Within r2SCAN with HSE06 band edges, interstitial Cr in B-Ta2O5 (C2/c) (with the pure elements as reservoirs) (remark: a lower state may be missing; not checked against measurements) is found to have a defect formation energy E^f for a mid-gap Fermi level of -3.64 eV and a favoured charge state with the Fermi energy at the middle of the band gap of 3 e.

The point defect P<sub>i</sub> in AlSb (using elemental reference phases for the atomic chemical potentials) was studied in rev-vdW-DF2 with HSE06 band edges (remark: a lower state may be missing; not checked against measurements), where its defect formation energy E^f for a mid-gap Fermi level equals 2.16 eV and its favoured charge state with the Fermi energy at the middle of the band gap equals -1 e.

Within rev-vdW-DF2 with HSE06 band edges, the point defect W<sub>Hf</sub> in CdI2-type HfS<sub>2</sub> (using elemental reference phases for the atomic chemical potentials) (remark: not checked against measurements) is found to have a defect formation energy E^f for a mid-gap Fermi level of 4.20 eV and a favoured charge state with the Fermi energy at the middle of the band gap of 1 e.

The point defect Cl<sub>P</sub> in GaP (using elemental reference phases for the atomic chemical potentials) was studied in HSE (remark: not checked against measurements), where its defect formation energy E^f for a mid-gap Fermi level equals 1.44 eV, its favoured charge state with the Fermi energy at the middle of the band gap equals 2 e, its formation energy in the +2 charge state with the Fermi level at the valence band maximum equals -0.82 eV, its formation energy in the 0 charge state with the Fermi level at the valence band maximum equals 2.25 eV and its formation energy in the -2 charge state with the Fermi level at the valence band maximum equals 6.72 eV.

The point defect Cl<sub>i</sub> in GaN (using elemental reference phases for the atomic chemical potentials) was studied in HSE (remark: a lower state may be missing; not checked against measurements), where its defect formation energy E^f for a mid-gap Fermi level equals 6.07 eV, its favoured charge state with the Fermi energy at the middle of the band gap equals 1 e, its formation energy in the +1 charge state with the Fermi level at the valence band maximum equals 4.46 eV and its formation energy in the -1 charge state with the Fermi level at the valence band maximum equals 9.72 eV.

Nb on Si's site in diamond cubic Si (Fd-3m) (with the pure elements as reservoirs) was studied in rev-vdW-DF2 with HSE06 band edges (remark: not checked against measurements), where its defect formation energy E^f for a mid-gap Fermi level equals 3.25 eV and its favoured charge state with the Fermi energy at the middle of the band gap equals 0.00 e.

The point defect Cu<sub>i</sub> in tetragonal SnO (using elemental reference phases for the atomic chemical potentials) was studied in HSE (remark: an unsure finite-size correction; a lower state may be missing; not checked against measurements), where its defect formation energy E^f for a mid-gap Fermi level equals 1.71 eV, its favoured charge state with the Fermi energy at the middle of the band gap equals 1 e and its formation energy in the +1 charge state with the Fermi level at the valence band maximum equals 1.54 eV.

The point defect Ru<sub>i</sub> in 2H-MoSe<sub>2</sub> (using elemental reference phases for the atomic chemical potentials) was studied in rev-vdW-DF2 with HSE06 band edges (remark: a lower state may be missing; not checked against measurements), where its defect formation energy E^f for a mid-gap Fermi level equals 3.55 eV and its favoured charge state with the Fermi energy at the middle of the band gap equals -1 e.

The point defect Sn<sub>Se</sub> in wurtzite CdSe (using elemental reference phases for the atomic chemical potentials) was studied in rev-vdW-DF2 with HSE06 band edges (remark: not checked against measurements), where its defect formation energy E^f for a mid-gap Fermi level equals 2.99 eV and its favoured charge state with the Fermi energy at the middle of the band gap equals 2 e.

The point defect O<sub>P</sub> in cubic ordered InAs<sub>0.25</sub>P<sub>0.75</sub> (#215) (chemically ordered alloy, elemental reservoirs (Δμ<sub>i</sub> = 0 for all species)) was studied in r2SCAN+rVV10 with HSE06 band edges (remark: not checked against measurements), where its defect formation energy E^f for a mid-gap Fermi level equals -1.00 eV and its favoured charge state with the Fermi energy at the middle of the band gap equals 1 e.

Within HSE, the point defect Al<sub>Si</sub> in orthorhombic Si<sub>2</sub>CN<sub>4</sub> (#41) (using elemental reference phases for the atomic chemical potentials) (remark: a lower state may be missing; not checked against measurements) is found to have a defect formation energy E^f for a mid-gap Fermi level of -0.28 eV, a favoured charge state with the Fermi energy at the middle of the band gap of -1 e, a formation energy in the +1 charge state with the Fermi level at the valence band maximum of 2.00 eV, a formation energy in the 0 charge state with the Fermi level at the valence band maximum of 2.00 eV and a formation energy in the -1 charge state with the Fermi level at the valence band maximum of 2.62 eV.

Interstitial O in cristobalite-like GeSe2 (I-42d) (with the pure elements as reservoirs) was studied in HSE (remark: a lower state may be missing; the guest may have taken a host atom's site; not checked against measurements), where its defect formation energy E^f for a mid-gap Fermi level equals -0.58 eV, its favoured charge state with the Fermi energy at the middle of the band gap equals 0.00 e and its formation energy in the 0 charge state with the Fermi level at the valence band maximum equals -0.58 eV.

Interstitial H in cubic SrTiO3 (Pm-3m) (with the pure elements as reservoirs) was studied in rev-vdW-DF2 with HSE06 band edges (remark: a lower state may be missing; not checked against measurements), where its defect formation energy E^f for a mid-gap Fermi level equals -0.27 eV and its favoured charge state with the Fermi energy at the middle of the band gap equals 1 e.

The point defect Ni<sub>Al</sub> in Y<sub>3</sub>Al<sub>5</sub>O<sub>12</sub> garnet (Wyckoff 16a site with 6 O neighbours, mean distance 1.92 Å, chemical potentials set to the elemental phases) was studied in rev-vdW-DF2 with HSE06 band edges (remark: not checked against measurements), where its defect formation energy E^f for a mid-gap Fermi level equals 6.45 eV and its favoured charge state with the Fermi energy at the middle of the band gap equals -1 e.

The point defect N<sub>i</sub> in LiNbO3-type LiTaO<sub>3</sub> (using elemental reference phases for the atomic chemical potentials) was studied in HSE (remark: a lower state may be missing; not checked against measurements), where its defect formation energy E^f for a mid-gap Fermi level equals 4.51 eV, its favoured charge state with the Fermi energy at the middle of the band gap equals 0.00 e, its formation energy in the +3 charge state with the Fermi level at the valence band maximum equals -2.99 eV, its formation energy in the +2 charge state with the Fermi level at the valence band maximum equals -0.70 eV, its formation energy in the 0 charge state with the Fermi level at the valence band maximum equals 4.51 eV and its formation energy in the -1 charge state with the Fermi level at the valence band maximum equals 7.94 eV.

Within rev-vdW-DF2 with HSE06 band edges, the point defect Ta<sub>Ge</sub> in Ge (using elemental reference phases for the atomic chemical potentials) (remark: an unsure finite-size correction; not checked against measurements) is found to have a defect formation energy E^f for a mid-gap Fermi level of 3.32 eV and a favoured charge state with the Fermi energy at the middle of the band gap of -1 e.

The point defect K<sub>i</sub> in polar orthorhombic ZrO<sub>2</sub> (using elemental reference phases for the atomic chemical potentials) was studied in rev-vdW-DF2 with HSE06 band edges (remark: a lower state may be missing; not checked against measurements), where its defect formation energy E^f for a mid-gap Fermi level equals 5.03 eV and its favoured charge state with the Fermi energy at the middle of the band gap equals 1 e.

B on Si's site in HfSiO4 (I41/amd) (with the pure elements as reservoirs) was studied in rev-vdW-DF2 with HSE06 band edges (remark: not checked against measurements), where its defect formation energy E^f for a mid-gap Fermi level equals 1.56 eV and its favoured charge state with the Fermi energy at the middle of the band gap equals -1 e.

Within r2SCAN with HSE06 band edges, the point defect Co<sub>i</sub> in diamond (C) (using elemental reference phases for the atomic chemical potentials) (remark: a lower state may be missing; not checked against measurements) is found to have a defect formation energy E^f for a mid-gap Fermi level of 14.92 eV and a favoured charge state with the Fermi energy at the middle of the band gap of 0.00 e.

Within r2SCAN with HSE06 band edges, the point defect Ti<sub>Nb</sub> in ferroelectric LiNbO<sub>3</sub> (using elemental reference phases for the atomic chemical potentials) (remark: not checked against measurements) is found to have a defect formation energy E^f for a mid-gap Fermi level of 0.36 eV and a favoured charge state with the Fermi energy at the middle of the band gap of -1 e.

Interstitial Ta in rhombohedral YOF (R-3m) (with the pure elements as reservoirs) was studied in HSE (remark: a lower state may be missing; a hybrid suits this metal reservoir poorly; not checked against measurements), where its defect formation energy E^f for a mid-gap Fermi level equals 4.00 eV, its favoured charge state with the Fermi energy at the middle of the band gap equals 3 e, its formation energy in the +3 charge state with the Fermi level at the valence band maximum equals -5.95 eV, its formation energy in the +2 charge state with the Fermi level at the valence band maximum equals -2.27 eV and its formation energy in the +1 charge state with the Fermi level at the valence band maximum equals 1.78 eV.

The point defect P<sub>i</sub> in rhombohedral MoS<sub>2</sub> (using elemental reference phases for the atomic chemical potentials) was studied in HSE (remark: a lower state may be missing; not checked against measurements), where its defect formation energy E^f for a mid-gap Fermi level equals 2.79 eV, its favoured charge state with the Fermi energy at the middle of the band gap equals -1 e, its formation energy in the 0 charge state with the Fermi level at the valence band maximum equals 3.37 eV and its formation energy in the -1 charge state with the Fermi level at the valence band maximum equals 3.46 eV.

Within r2SCAN+rVV10 with HSE06 band edges, the point defect O<sub>i</sub> in 2H-WS<sub>2</sub> (using elemental reference phases for the atomic chemical potentials) (remark: a lower state may be missing; not checked against measurements) is found to have a defect formation energy E^f for a mid-gap Fermi level of -0.05 eV and a favoured charge state with the Fermi energy at the middle of the band gap of 0.00 e.

The point defect F<sub>i</sub> in monoclinic WO<sub>3</sub> (#14) (using elemental reference phases for the atomic chemical potentials) was studied in rev-vdW-DF2 with HSE06 band edges (remark: a lower state may be missing; the guest may have taken a host atom's site; not checked against measurements), where its defect formation energy E^f for a mid-gap Fermi level equals -0.59 eV and its favoured charge state with the Fermi energy at the middle of the band gap equals 3 e.